Simulation summary

According to r²SCAN+rVV10, Tl$_2$AgAsCl$_6$ (I4/m) has an electron effective mass of 0.50 electron masses.

At the r2SCAN meta-GGA level, YCuAgAl (F-43m) shows a permittivity at 633 nm (ε1) of 2.3 and a permittivity at 633 nm (ε2) of 16.

At the r2SCAN meta-GGA level, Ti$_2$RuRh$_9$ (P4/mmm) shows a colour CIELAB (L*) of 87, a colour CIELAB (a*) of 1, a colour CIELAB (b*) of 0.00 and a colour CIELAB (C*) of 1.

According to r2SCAN meta-GGA, Ti$_6$WZn$_5$ (Cmmm) has an electrons per atom (filled shells, Ti 3d) of 3.1, a band centre from the Fermi level (filled shells, Ti 3d) of -1.38 eV, an electrons per atom (filled shells, W 5d) of 5.4, a band centre from the Fermi level (filled shells, W 5d) of -1.71 eV, an electrons per atom (filled shells, Zn 3d) of 9.9 and a band centre from the Fermi level (filled shells, Zn 3d) of -7.14 eV.

At the r2SCAN meta-GGA level, Sr$_3$PdIn$_3$ (C2/m) shows a field gradient Vzz (Pd) of -5.88 ×10²¹ V/m², a field gradient's asymmetry (Pd) of 0.16, a quadrupole coupling size (Pd) of 93.8 MHz and a highest NQR line (Pd) of 28.0 MHz.

According to r2SCAN meta-GGA, BaAuZn2Ge (I4mm) (remark: metallic, and in good metals electrons carry most of the heat) has an electronic thermal conductivity by Wiedemann Franz at 300 K of 31 W/(m K), a bulk over shear modulus of 2.09, a longitudinal sound speed of 3.60 km/s, a transverse sound speed of 1.95 km/s, a mean sound speed of 2.17 km/s, a Debye temperature of 231 K and a minimum lattice thermal conductivity of 0.53 W/(m K).

At the r2SCAN meta-GGA level, CaHfIr$_2$Al (I-4m2) shows a reflectance (450 nm) of 47 %, a reflectance (550 nm) of 43 %, a reflectance (633 nm) of 48 % and a reflectance (650 nm) of 49 %.

At the r2SCAN meta-GGA level, the Au-Al-Bi compound Au6AlBi (P4/mmm, No. 123) shows a permittivity at 633 nm (ε1) of -19 and a permittivity at 633 nm (ε2) of 19.